rhombohedral CaMgP<sub>2</sub>Se<sub>6</sub> in R3, freestanding sheet, thickness 1 layer
functional: r²SCAN+D3(BJ)
IP: 6.49 eV

orthorhombic Rb<sub>2</sub>PdCl<sub>3</sub>I(110) surface in Amm2, t<sub>film</sub> = 10.3 Å
functional: HSE06
IP: 6.01 eV

cubic IrAsTe(001) surface in P2<sub>1</sub>3, t<sub>film</sub> = 9.2 Å
functional: r2SCAN
IP: 4.95 eV

tetragonal ordered SrSe<sub>0.8</sub>Te<sub>0.2</sub>(100) surface in I4/m, t<sub>film</sub> = 19.9 Å
functional: r2SCAN
IP: 4.60 eV

Cs2CeI6 in Fm-3m, (111) surface, 6.8 Å film
functional: r2SCAN
IP: 6.15 eV

orthorhombic Cu<sub>2</sub>HgGeS<sub>2</sub>Se<sub>2</sub>(110) surface in Fmm2, t<sub>film</sub> = 8.4 Å
functional: HSE06
IP: 5.88 eV

hexagonal NaICl<sub>2</sub>(11-20) surface in P6<sub>3</sub>/mmc, t<sub>film</sub> = 10.9 Å
functional: r²SCAN+rVV10
IP: 6.12 eV

orthorhombic K<sub>2</sub>Pd<sub>3</sub>Te<sub>4</sub>(001) surface in Fmmm, t<sub>film</sub> = 13.5 Å
functional: r²SCAN+SOC
IP: 3.66 eV

tetragonal ordered In<sub>0.5</sub>Ga<sub>0.5</sub>Bi(110) surface in I-42d, t<sub>film</sub> = 9.2 Å
functional: r²SCAN+rVV10
IP: 4.28 eV

CdHg2Se2Te in Cmc21, (110) surface, 19.8 Å film
functional: sX-LDA
IP: 5.87 eV

rhombohedral CsBrF<sub>6</sub>(11-20) surface in R-3m, t<sub>film</sub> = 11.5 Å
functional: r²SCAN-L
IP: 7.93 eV

monoclinic InAlS<sub>3</sub> in C2/m, freestanding sheet, thickness 1 layer
functional: HISS+SOC
IP: 8.12 eV

rhombohedral AlCl3 in R-3, 2D sheet, 2 layers thick
functional: r²SCAN+rVV10
IP: 8.27 eV

CsAlSe2 in C2/c, (001) surface, 16.6 Å film
functional: HSEsol
IP: 5.74 eV

AsS2, neutral S vacancy (next to 2 As) in a sheet, 30-atom cell
functional: LDA
remark: doubtful
IP: 5.64 eV

rhombohedral ordered Mg<sub>0.25</sub>Hg<sub>0.5</sub>Zn<sub>0.25</sub>S(11-20) surface in R3m, t<sub>film</sub> = 6.0 Å
functional: HSE06
IP: 6.44 eV

LiTl2GaF6 in P-3m1, (11-20) surface, 8.8 Å film
functional: LDA
IP: 7.59 eV

tetragonal CeCuOTe(100) surface in P4/nmm, t<sub>film</sub> = 8.1 Å
functional: TASK
IP: 2.02 eV

orthorhombic Sn<sub>2</sub>Se<sub>3</sub>(010) surface in Pnma, t<sub>film</sub> = 4.0 Å
functional: HSE03
IP: 6.13 eV

monoclinic Li<sub>3</sub>TaO<sub>4</sub>(010) surface in C2/m, t<sub>film</sub> = 4.6 Å
functional: mBEEF
IP: 6.22 eV

orthorhombic K<sub>2</sub>TiF<sub>5</sub>(100) surface in Immm, t<sub>film</sub> = 8.0 Å
functional: PBEsol
IP: 1.78 eV

orthorhombic LaSO(110) surface in Cmce, t<sub>film</sub> = 10.7 Å
functional: HSE06@PBE
IP: 4.23 eV

Hf<sub>2</sub>PtSe<sub>3</sub>Te<sub>3</sub>, freestanding sheet
functional: LDA
IP: 5.14 eV

Sr2RuH6 in Fm-3m, (110) surface, 10.6 Å film
functional: HSE06
IP: 4.71 eV

rhombohedral RbAlSbH(11-20) surface in R3m, t<sub>film</sub> = 8.7 Å
functional: r2SCAN
IP: 3.83 eV

trigonal RbMgCrBr<sub>6</sub>(11-20) surface in P312, t<sub>film</sub> = 6.6 Å
functional: HSE06
IP: 7.62 eV

monoclinic InGa<sub>5</sub>Se<sub>5</sub>S in Cm, freestanding sheet, thickness 1 layer
functional: r²SCAN+D3(BJ)-ATM
remark: doubtful
IP: 6.04 eV

monoclinic HgTeSe<sub>2</sub> in C2/m, freestanding sheet, thickness of 3 layers
functional: MVS
IP: 5.34 eV

rhombohedral KHS(11-20) surface in R3m, t<sub>film</sub> = 9.8 Å
functional: HISS
IP: 5.93 eV

cubic Cs<sub>2</sub>ScAgF<sub>6</sub>(110) surface in Fm-3m, t<sub>film</sub> = 6.3 Å
functional: r2SCAN
IP: 6.60 eV

MgAgCl3 in R-3, (10-11) surface, 10.7 Å film
functional: HSEsol
IP: 8.01 eV

rhombohedral VSe<sub>2</sub>H in R3m, freestanding sheet, thickness of 5 layers
functional: rVV10
remark: doubtful
IP: 5.46 eV